Simulation summary

Ca1 S7 Y4 (Cm) / DFT-r2SCAN / shear modulus: 35.6 GPa / Young's modulus: 92.0 GPa / Poisson ratio: 0.29 / density: 3.70 g/cm³ / hydrostatic bulk modulus: 73.1 GPa / universal anisotropy index: 0.68
As2 Fe1 La6 (P-62m) / r2SCAN+rVV10 / shear modulus: 24.4 GPa / Young's modulus: 62.8 GPa / Poisson ratio: 0.29 / density: 6.92 g/cm³ / hydrostatic bulk modulus: 48.8 GPa / universal anisotropy index: 0.33
Al7 Ba2 In1 (P-4m2) / DFT-r2SCAN / shear modulus: 35.7 GPa / Young's modulus: 87.3 GPa / Poisson ratio: 0.22 / density: 3.93 g/cm³ / hydrostatic bulk modulus: 52.1 GPa / universal anisotropy index: 0.06
Fe1 Ir2 (Cm) / DFT-r2SCAN / shear modulus: 145 GPa / Young's modulus: 373 GPa / Poisson ratio: 0.29 / density: 17.9 g/cm³ / hydrostatic bulk modulus: 289 GPa / universal anisotropy index: 0.30
Mn2 O5 P1 (Pnma) / r2SCAN+U / shear modulus: 38.9 GPa / Young's modulus: 104 GPa / Poisson ratio: 0.34 / density: 3.87 g/cm³ / hydrostatic bulk modulus: 103 GPa / universal anisotropy index: 0.94
La6IrO12 (R-3) / DFT-r2SCAN / shear modulus: 52.2 GPa / Young's modulus: 138 GPa / Poisson ratio: 0.32 / density: 6.64 g/cm³ / hydrostatic bulk modulus: 130 GPa / universal anisotropy index: 0.05
Ge1 H1 Mn1 Nd1 (P4/nmm) / DFT-r2SCAN / shear modulus: 57.8 GPa / Young's modulus: 139 GPa / Poisson ratio: 0.21 / density: 6.78 g/cm³ / hydrostatic bulk modulus: 76.9 GPa / universal anisotropy index: 0.62
Ga4 Pd3 Y2 Zn1 (P-4m2) / DFT-r2SCAN / shear modulus: 23.5 GPa / Young's modulus: 65.9 GPa / Poisson ratio: 0.40 / density: 7.64 g/cm³ / hydrostatic bulk modulus: 110 GPa / universal anisotropy index: 1.7
Al2 Ge1 O5 (Cmcm) / DFT-r2SCAN / shear modulus: 108 GPa / Young's modulus: 279 GPa / Poisson ratio: 0.29 / density: 4.35 g/cm³ / hydrostatic bulk modulus: 217 GPa / universal anisotropy index: 0.45
Ga3 Mg4 Pd1 (P4/mmm) / DFT-r2SCAN / shear modulus: 16.3 GPa / Young's modulus: 45.0 GPa / Poisson ratio: 0.38 / density: 4.86 g/cm³ / hydrostatic bulk modulus: 63.9 GPa / universal anisotropy index: 18
BaSF (C2/m) / DFT-r2SCAN / shear modulus: 23.2 GPa / Young's modulus: 59.9 GPa / Poisson ratio: 0.29 / density: 4.57 g/cm³ / hydrostatic bulk modulus: 47.1 GPa / universal anisotropy index: 0.46
titanite-type MnSi2O5 / r2SCAN+U / shear modulus: 71.8 GPa / Young's modulus: 187 GPa / Poisson ratio: 0.30 / density: 4.08 g/cm³ / hydrostatic bulk modulus: 137 GPa / universal anisotropy index: 4.2